DFT results

rhombohedral TlGaSeTe (#160) was studied in r2SCAN+D3(BJ), where its length of lattice vector a equals 4.095 Å, its unit cell dimension c equals 24.99 Å, its density ρ equals 6.596 g/cm3, its mean nearest-neighbour distance equals 2.659 Å and its average interlayer distance d equals 8.332 Å.